DFT results

At the DFT (PBEsol) level, ordered In0.25Al0.75Sb in P3m1 shows a lowest zone-center optical phonon frequency (negative if imaginary) of 31.19 cm-1.
According to PET-MAD-S 1.6 (machine-learned potential), Al4NP3 in Amm2 has a cell volume per atom of 17.6 Å3/atom.